According to TASK on r²SCAN geometries, 4H-SiC:Sb (P63mc, 0.781% of C sites, [Sb] = 3.8×10²⁰ cm⁻³) (neutral impurity under periodic boundary conditions, hexagonal-layer site surrounded by 4 Si, site-symmetry group 3m, cell held at the undoped r2SCAN lattice, without spin-orbit coupling) (remark: not checked against measurements; another form is close in energy, and other methods may prefer it; the valence band edge is ill-defined) has a calculated mean Sb p-like gap-state energy above the VB edge of 0.12 eV, a calculated Sb-p impurity band bottom relative to EV of -0.18 eV, a calculated E_top(Sb p gap level) − E_VBM of 0.32 eV, an occupancy of the Sb p level in the band gap of 100 % and a Sb share of the in-gap Sb p level of 27 %.

According to LDA + Kubo-Greenwood on PBEsol geometries, randomly distributed C interstitials in CoSi2 in Fm-3m, No. 225 (c = 2.9/100 per lattice site, initialized at the position found in a DFT site search, static ions, averaged over current directions) (remark: not checked against measurements; the interstitials may not be on their most stable site; another site could change it twofold or more) has a ρ0 of 27.6 μΩ-cm and a ratio of residual resistivity ρ0 to defect content of 9.5 μΩ cm per % of sites.